formula, case, functional, remark, result
Σ13(320)[001] symmetric tilt GB in fcc Cu, -, PBEsol + Landauer transport, the same calculation in r2SCAN missed its lab check, specific resistance 0.116 fΩ m²; mean electron reflection probability 11.9 %; specific Landauer conductance (per unit area) 1.027 ×10¹⁵ S/m²
the asymmetric 40.5° grain boundary (5 -14 3)/(-5 -13 6) (Σ23) in fcc Rh, -, r²SCAN + Landauer transport, this method missed its lab check, specific resistance 0.423 fΩ m²; average probability that an electron coming from the (5 -14 3) grain is reflected 50.1 %; average probability that an electron coming from the (-5 -13 6) grain is reflected 49.5 %; specific Landauer conductance (per unit area) 1.178 ×10¹⁵ S/m²
the Σ13 (431)[-111] symmetric tilt grain boundary in bcc V, -, r²SCAN + Landauer transport, "this method missed its lab check; may be that of a magnetically ordered state, which other functionals don't give", specific resistance 0.539 fΩ m²; mean electron reflection probability 53.2 %; specific Landauer conductance (per unit area) 0.9869 ×10¹⁵ S/m²
the bcc Mo(110) / 3.6 C atoms per nm² / bcc Mo(110) junction, "listed from the bottom up, close-packed rows parallel", r²SCAN + Landauer transport, this method missed its lab check on sharp joins of pure metals; an idealized interface, specific resistance 0.403 fΩ m²; mean electron reflection probability 31.8 %; specific Landauer conductance (per unit area) 0.7894 ×10¹⁵ S/m²
bcc Mo(110) / I4/mmm Pt2Si(112) junction, "stacking from bottom to top, 6:2 coincidence cell, strain ≤ 2.9%, close-packed rows rotated by 16° from one crystal to the next", LAK + Landauer transport, the same calculation in r2SCAN missed its lab check on sharp joins of pure metals; an idealized interface, specific resistance 2.09 fΩ m²; mean electron reflection probability for incidence from the lower Mo 70.9 %; mean electron reflection probability for incidence from the upper Pt2Si 59.4 %; specific Landauer conductance (per unit area) 0.3121 ×10¹⁵ S/m²
the rock-salt ZrN(001) / bcc W(110) junction, "listed from the bottom up, matched at 4:6 surface cells, strained by up to 1.8%, each crystal's close-packed rows turned from the last one's by 11°", LAK + Landauer transport, the same calculation in r2SCAN missed its lab check on sharp joins of pure metals; an idealized interface, specific resistance 3.99 fΩ m²; average reflection probability for electrons incident from the lower ZrN 81.7 %; ⟨R⟩ for electrons impinging from the top W lead 72.8 %; specific Landauer conductance (per unit area) 0.1935 ×10¹⁵ S/m²
(501)/[010] STGB in C11b WSi2, -, LAK + Landauer transport, "the same calculation in r2SCAN missed its lab check on pure metals' clean boundaries; sensitive to the cell, as the crystal has few channels", specific resistance 8.69 fΩ m²; mean electron reflection probability 52.6 %; specific Landauer conductance (per unit area) 0.06055 ×10¹⁵ S/m²
N-decorated C54 TiSi2(001)/C54 TiSi2(001) interface (6.8 N atoms nm⁻²), "layers listed bottom to top, close-packed rows aligned, a < b < c setting", r²SCAN + Landauer transport, this method missed its lab check on sharp joins of pure metals; an idealized interface, specific resistance 3.06 fΩ m²; mean electron reflection probability 62.0 %; specific Landauer conductance (per unit area) 0.2027 ×10¹⁵ S/m²
Σ39 (752)[-111] symmetric tilt grain boundary in bcc W, -, PBEsol + spin-orbit coupling + Landauer transport, the same calculation in r2SCAN missed its lab check, specific resistance 1.44 fΩ m²; mean electron reflection probability 52.7 %; specific Landauer conductance (per unit area) 0.3652 ×10¹⁵ S/m²
the asymmetric 39° grain boundary (2 -1 2)/(3 -7 14) in C11b MoSi2, -, r²SCAN + Landauer transport, "this method missed its lab check on pure metals' clean boundaries; a lower structure may exist; a form of nearly equal energy has another resistance; sensitive to the cell, as the crystal has few channels", specific resistance 21.5 fΩ m²; average probability that an electron coming from the (2 -1 2) grain is reflected 72.6 %; average probability that an electron coming from the (3 -7 14) grain is reflected 74.5 %; specific Landauer conductance (per unit area) 0.03417 ×10¹⁵ S/m²
the N-terminated rock-salt TaN(111) / bcc Mo(110) junction, "listed from the bottom up, matched at 5:6 surface cells, strained by up to 0.7%, each crystal's close-packed rows turned from the last one's by 19°", LAK + Landauer transport, the same calculation in r2SCAN missed its lab check on sharp joins of pure metals; an idealized interface, specific resistance 1.91 fΩ m²; average reflection probability for electrons incident from the lower TaN 77.5 %; ⟨R⟩ for electrons impinging from the top Mo lead 66.2 %; specific Landauer conductance (per unit area) 0.3772 ×10¹⁵ S/m²
Σ43 (335)[1-10] symmetric tilt grain boundary in fcc Ag, -, PBEsol + Landauer transport, the same calculation in r2SCAN missed its lab check; a lower structure may exist; may depend on the cell's size, specific resistance 0.138 fΩ m²; mean electron reflection probability 10.7 %; specific Landauer conductance (per unit area) 0.7699 ×10¹⁵ S/m²
the (31-44) twin boundary in WC-type WC, -, r²SCAN + Landauer transport, this method missed its lab check on pure metals' clean boundaries, specific resistance 5.87 fΩ m²; mean electron reflection probability 61.3 %; specific Landauer conductance (per unit area) 0.1045 ×10¹⁵ S/m²
Σ43 (335)[1-10] symmetric tilt grain boundary in rock-salt TiC, -, r²SCAN + Landauer transport, this method missed its lab check on pure metals' clean boundaries, specific resistance 20.3 fΩ m²; mean electron reflection probability 87.0 %; specific Landauer conductance (per unit area) 0.04290 ×10¹⁵ S/m²
hcp Ru(0001) / C2/m CuAl(010) junction, "stacking from bottom to top, 11:1 coincidence cell, strain ≤ 2.7%, close-packed rows rotated by 5° from one crystal to the next", LAK + Landauer transport, the same calculation in r2SCAN missed its lab check on sharp joins of pure metals; an idealized interface; a lower structure may exist, specific resistance 3.78 fΩ m²; mean electron reflection probability for incidence from the lower Ru 88.0 %; mean electron reflection probability for incidence from the upper CuAl 67.2 %; specific Landauer conductance (per unit area) 0.2053 ×10¹⁵ S/m²
C11b MoSi2(110) / about 10 Å of melt-quenched TiN / C11b MoSi2(110) junction, "lowest-energy of 3 small samples, layers listed bottom to top, close-packed rows parallel", r²SCAN + Landauer transport, "this method missed its lab check on sharp joins of pure metals; a learned potential made the glass; sensitive to the cell, as the crystal has few channels", specific resistance 18.8 fΩ m²; mean electron reflection probability 68.2 %; specific Landauer conductance (per unit area) 0.03624 ×10¹⁵ S/m²
CsCl-type RuAl(110) / about 10 Å of melt-quenched Ti3SiN4 / CsCl-type RuAl(110) junction, "lowest-energy of 3 small samples, layers listed bottom to top, close-packed rows parallel", r²SCAN + Landauer transport, this method missed its lab check on sharp joins of pure metals; a learned potential made the glass, specific resistance 8.83 fΩ m²; mean electron reflection probability 92.3 %; specific Landauer conductance (per unit area) 0.1046 ×10¹⁵ S/m²
asymmetric 27.8° grain boundary (2 -8 7)/(-10 4 1) (Σ13) in fluorite AuAl2, -, LAK + Landauer transport, the same calculation in r2SCAN missed its lab check on pure metals' clean boundaries; may depend on the cell's size, specific resistance 1.03 fΩ m²; average probability that an electron coming from the (2 -8 7) grain is reflected 42.4 %; average probability that an electron coming from the (-10 4 1) grain is reflected 43.6 %; specific Landauer conductance (per unit area) 0.4181 ×10¹⁵ S/m²
the Σ35 (513)[11-2] symmetric tilt grain boundary in fcc Ir, -, PBEsol + Landauer transport, the same calculation in r2SCAN missed its lab check, specific resistance 0.503 fΩ m²; mean electron reflection probability 50.7 %; specific Landauer conductance (per unit area) 1.009 ×10¹⁵ S/m²
hcp Ru(0001) / 7 atomic planes of bcc Mo(110) / hcp Ru(0001) junction, "stacking sequence from the bottom, 15:14:15 surface-cell match, coherency strain at most 1.8%, relative azimuthal rotation of close-packed rows between neighbours 11° then 11°", PBEsol + Landauer transport, the same calculation in r2SCAN missed its lab check on sharp joins of pure metals; an idealized interface, specific resistance 1.44 fΩ m²; mean electron reflection probability 70.4 %; specific Landauer conductance (per unit area) 0.4903 ×10¹⁵ S/m²
the fcc Ir(111) / 2 atomic planes of bcc Mo(110) / fcc Ir(111) junction, "listed from the bottom up, matched at 15:14:15 surface cells, strained by up to 1.4%, each crystal's close-packed rows turned from the last one's by 11° then 11°, the two leads aligned", LAK + Landauer transport, the same calculation in r2SCAN missed its lab check on sharp joins of pure metals; an idealized interface; a layer is distorted or partly rebuilt; a lower structure may exist, specific resistance 1.69 fΩ m²; mean electron reflection probability 75.8 %; specific Landauer conductance (per unit area) 0.4477 ×10¹⁵ S/m²
interface between hcp Re(0001) and fcc Ir(111), "listed bottom to top, strain ≤ 0.7%, close-packed rows parallel", PBEsol + spin-orbit coupling + Landauer transport, the same calculation in r2SCAN missed its lab check; an idealized interface, specific resistance 1.44 fΩ m²; mean electron reflection probability for incidence from the lower Re 58.5 %; ⟨R⟩ for electrons impinging from the top Ir lead 74.1 %; specific Landauer conductance (per unit area) 0.4613 ×10¹⁵ S/m²
Σ17 (530)[001] symmetric tilt grain boundary in CsCl-type IrAl, -, PBEsol + spin-orbit coupling + Landauer transport, the same calculation in r2SCAN missed its lab check on pure metals' clean boundaries, specific resistance 9.64 fΩ m²; mean electron reflection probability 74.9 %; specific Landauer conductance (per unit area) 0.07766 ×10¹⁵ S/m²
Σ7 (111) twist grain boundary in fcc Au, -, PBEsol + spin-orbit coupling + Landauer transport, the same calculation in r2SCAN missed its lab check, specific resistance 0.165 fΩ m²; mean electron reflection probability 12.2 %; specific Landauer conductance (per unit area) 0.7358 ×10¹⁵ S/m²